Simulation summary

Cd7HgS4Se4 [P1], neutral Se vacancy defect (site 2 of 4), 32-atom supercell, referenced to the pure elements; GGA-PBEsol; formation enthalpy: 2.65 eV
BaPtCu [P-6m2], neutral B interstitial defect, 24-atom supercell, referenced to the pure elements; PET-OMAD-S (machine-learned potential); formation enthalpy: 1.27 eV
Sr2Au3AgGa4 [P-4m2], neutral Sr vacancy defect, 30-atom supercell, referenced to the pure elements; vdW-DF-C09 (remark: doubtful: it includes the strain energy of another functional's geometry); formation enthalpy: 4.04 eV
ordered Ba0.5Sr0.5Au2 [P6/mmm], neutral Sr vacancy defect, 24-atom supercell, referenced to the pure elements; GGA-PBEsol; formation enthalpy: 3.47 eV
CaNiRuGe2 [I-4m2], neutral N interstitial defect, 25-atom supercell, referenced to the pure elements; HSE06 (remark: doubtful: it includes the strain energy of another functional's geometry); formation enthalpy: 0.75 eV
Ag5Al7 [Pm], neutral Al vacancy defect (site 1 of 5), 24-atom supercell, Al-rich conditions; MS-B86bl (remark: doubtful: it includes the strain energy of another functional's geometry); formation enthalpy: 0.73 eV
CsNiC2N2Br [I4/mmm], neutral C-on-N antisite, 28-atom cell, from the pure elements; r²SCAN+rVV10; formation enthalpy: 3.48 eV
NaBiHf2O6 [R3], neutral Na-on-Hf antisite (site 2 of 2), 40-atom supercell, referenced to the pure elements; r²SCAN (remark: doubtful: two programs disagree under PBEsol); formation enthalpy: 10.63 eV
Zr2TaSe6, neutral Ta-on-Zr antisite in a sheet, 36-atom cell, from the pure elements; GGA-PBEsol; formation enthalpy: 1.61 eV
Ca3Cu7Zn2 [C2/m], neutral Cu vacancy defect (7-fold site), 36-atom supercell, referenced to the pure elements; r²SCAN; formation enthalpy: 0.92 eV
LaNiSb2 [P4/nmm], neutral Sb-on-Ni antisite, 32-atom supercell, referenced to the pure elements; LDA (remark: doubtful: it includes the strain energy of another functional's geometry); formation enthalpy: 1.78 eV
MoVS2Se2 [Pm], neutral Se vacancy defect (site 3 of 4), 24-atom supercell, referenced to the pure elements; HSE06+D3(BJ) (remark: doubtful: it includes the strain energy of another functional's geometry); formation enthalpy: 2.61 eV